At the optB88-vdW//r2SCAN+rVV10 level, the reaction O-H* + Mo(MeCp)(CO)2(NO) → O-Mo(CO)2(NO)* + MeCpH (Mo(MeCp)(CO)2(NO) = dicarbonyl(methylcyclopentadienyl)(nitrosyl)molybdenum) at a full inhibitor layer of (dimethylamino)trimethylsilane (bound by SiMe3(NMe2) + H* → SiC3H9* + C2H7N; 2.8 per nm²), less one molecule per cell, on amorphous SiO2 with 4.1 OH/nm² (1.45 nm² cell) (remark: not checked against measurements; one patch of a glass that a learned potential made; the slab has a lower form) shows a reaction energy from the separated reactants to the separated products of 0.75 eV.

According to HSE06-D3(BJ)//r2SCAN+rVV10, the reaction O-H* + MoCl5 → O-MoCl4* + HCl at a full inhibitor layer of bis(dimethylamino)dimethylsilane (bound by SiMe2(NMe2)2 + H* → SiC4H12N* + C2H7N; 1.7 per nm²), less one molecule per cell, on amorphous HfO2 with 6.7 OH/nm² (1.19 nm² cell) (remark: not checked against measurements; one patch of a glass that a learned potential made) has an energy change of reaction from isolated reactants to adsorbed products of -2.21 eV and a reaction energy from the separated reactants to the separated products of -1.72 eV.

At the r2SCAN+rVV10 level, the reaction O-H* + Hf(OtBu)4 → O-Hf(OtBu)3* + tBuOH (Hf(OtBu)4 = tetrakis(tert-butoxo)hafnium) on TiN(111) with θ(O) = 1 at the next N sites and θ(H) = 1/3 on top of the O (1.62 nm² cell) (remark: not checked against measurements) shows a reaction energy from the separated reactants to the separated products of -1.58 eV.

At the optB88-vdW//r2SCAN+rVV10 level, the reaction Ru(EtCp)2 → C14H17Ru* + H* (by C-H scission; Ru(EtCp)2 = bis(ethylcyclopentadienyl)ruthenium) at a full inhibitor layer of ethanol (bound by EtOH + OH* → C2H5O* + H2O; 3.4 per nm²), less one molecule per cell, on a-MoO3 with 4.1 OH/nm² (Mo native oxide model) (1.46 nm² cell) (remark: not checked against measurements; one patch of a glass that a learned potential made) shows an energy change of reaction from isolated reactants to adsorbed products of -1.19 eV.

According to rev-vdW-DF2//r2SCAN+rVV10, the reaction HfCp(NMe2)3 → Hf(C5H5)(NMe2)2* + NMe2* (HfCp(NMe2)3 = (cyclopentadienyl)tris(dimethylamido)hafnium) at a full inhibitor layer of (dimethylamino)dimethyl(octyl)silane (bound by SiMe2(nOct)(NMe2) → SiC12H28N* + ½ H2; 1.3 per nm²) on bare Cu(111) (1.48 nm² cell) (remark: not checked against measurements) has an energy change of reaction from isolated reactants to adsorbed products of 1.74 eV.

According to rev-vdW-DF2//r2SCAN+rVV10, the reaction HfCl4 → HfCl3* + Cl* at a full inhibitor layer of FC6H4NH2 (bound by FC6H4NH2 → C6H5NF* + ½ H2; 2.7 per nm²), less one molecule per cell, on W(110) (clean surface) (1.48 nm² cell) (remark: not checked against measurements) has an energy change of reaction from isolated reactants to adsorbed products of -2.86 eV.

At the r2SCAN+rVV10 level, the reaction Hf(NMe2)4 → C8H23HfN4* + H* (by C-H scission; Hf(NMe2)4 = tetrakis(dimethylamido)hafnium) at a full inhibitor layer of 1,3-diisopropylimidazol-2-ylidene (bound by IiPr → C9H15N2* + ½ H2; 1.9 per nm²) on Ru(0001) (clean surface) (1.57 nm² cell) (remark: not checked against measurements; a product has no bond to the surface, and might desorb) shows an energy change of reaction from isolated reactants to adsorbed products of -0.13 eV.